Calculated properties

B6S (Pmna)
functional: r²SCAN+rVV10
magnetization M: 0.00 μB per atom